We ran r2SCAN ΔSCF on r2SCAN+rVV10 geometries on a C atom (in C4H10Ga; bonded to 3 H and C; one of 2 alike) of reacted GaEt3 (split into C4H10Ga (on O) and C2H5CuO (with CuO from the slab, with no bond to the surface)) on bare (111) face of Cu$_{2}$O (adsorbate coverage of 0.81 per nm²) (remark: not checked against measurements; another termination may be more stable; the surface is metastable, as it has a lower form; includes a rearrangement of the slab; other products may be lower) and found that its C 1s binding energy shift relative to C bonded to 3 H and C in gas-phase GaEt3 is -0.79 eV, its initial-state part of the C 1s shift (relative to C bonded to 3 H and C in gaseous GaEt3) is 0.85 eV and its final-state (screening) part of the C 1s shift relative to C bonded to 3 H and C in gaseous GaEt3 is -1.64 eV.
We ran r2SCAN on HSE06 geometries on a vacancy of O next to a vacancy of Si in ZrSiO4 (I41/amd) (charge -1, spin 1/2, about C1 symmetry, nucleus: Zr with 8 O at 2.07 to 2.28 Å, 2.07 Å from the atom with the most spin) (remark: this charge is never the stable one) and found that its ⁹¹Zr quadrupole coupling constant C$_{Q}$ is -28.8 MHz and its Voronoi spin population of the atom is -0.005 electrons.
When cyclo[C(CH$_{2}$CH$_{3}$)(SiI$_{3}$)CHCHCHCH] species on mixed Ni/Si-terminated NiSi(010) (indexed in the b < a < c cell) is calculated with optB88-vdW//rev-vdW-DF2 (remark: the same calculation in rev-vdW-DF2 missed its lab check on binding energies), the Gibbs adsorption energy within the harmonic approximation at 200 °C and 10 Pa is -0.52 eV, the Gibbs adsorption energy within the harmonic approximation at 300 °C and 10 Pa is -0.17 eV and the Gibbs adsorption energy within the harmonic approximation at 400 °C and 10 Pa is 0.17 eV.
When the reaction Si-Si + HBr → Si-Br + H-Si of one molecule with one Si-Si bond in amorphous Si$_{40}$O$_{70}$ (SiOₓ, x = 1.75) (at one 2.32 Å bond picked for a low transition state, with the attacked Si bonded to 3 O and 1 Si, and the leaving Si to 3 O and 1 Si at angles of 104°, 114° and 115° to the bond, with the molecule beside it, before it reacts) is calculated with r2SCAN+rVV10 (remark: the glass is a bond-switching model), the net Bader charge of the silicon atom under attack is 2.51 e, the Bader charge on the leaving Si atom is 2.41 e, the atoms-in-molecules (AIM) net charge of the molecule's bromine is -0.16 e and the partial charge (Bader) on the transferred H is 0.18 e.
When a neutral Sb atom on N's site in H-terminated GaN(0001)-(2×2) with N adatoms (1.05 nm² slab cell) is calculated with r2SCAN+rVV10 (remark: this method missed its lab check; includes a rearrangement of the surface), the adatom-site segregation energy from layer 6, negative if favorable is -5.81 eV, the segregation energy from the sixth atomic layer to the second atomic layer, negative if favourable is -6.52 eV and the fourth-layer segregation energy, referenced to the sixth layer, negative if favourable is -0.56 eV.
When an O atom (bonded to 2 In, 1 Ga and 1 Zn at 1.96 to 2.34 Å) in a-InGaZnO (In:Ga:Zn = 3:2:1) (defect-free, melt-quenched sample 6) is calculated with r2SCAN with semicore states (remark: such values missed their lab check; a learned potential made the glass; the sign means little, as η is near 1), the ¹⁷O quadrupolar coupling constant C_Q is 2.48 MHz.
We ran rev-vdW-DF2 on the CH$_{4}$ adsorption complex on clean Ni(100) (adsorbed as the whole molecule, 1.04 per square nanometre) (remark: the same calculation in r2SCAN+rVV10 missed its lab check) and found that its adsorption energy, negative when adsorption is favourable is -0.13 eV.
We ran r²SCAN on Nd-doped polar orthorhombic ZrO$_{2}$ (Pca2₁) with Nd on 6.25% of cation sites and charge-compensating vacancies on 1.56% of O sites (coherently strained (001) film, 0% biaxial, disorder represented by one Zr$_{30}$Nd$_{2}$O$_{63}$ quasirandom cell, single ferroelectric domain, 1-axis long, 3-axis parallel to the fluorite-referenced polarization) (remark: not checked against measurements) and found that its stiffness tensor element c$_{44}$ is 80 GPa, its stiffness tensor element c$_{55}$ is 70 GPa and its stiffness tensor element c$_{66}$ is 103 GPa.